Calculated properties

[PBE+D3] GaS (R3m, no. 160), ultrathin sheet, 4-layer stack (remark: doubtful): electron affinity (EA) = 3.7 eV
[DFT (PBE)] In2CS (P3m1, no. 156) (remark: doubtful): elastic constant C44 = 16.12 GPa, polycrystalline Poisson's ratio ν (Hill average) = 0.302, longitudinal sound speed in the polycrystalline material = 4.301 km s⁻¹, aggregate shear-wave velocity VS = 2.289 km s⁻¹, elastic-constant Debye temperature TD = 272.0 K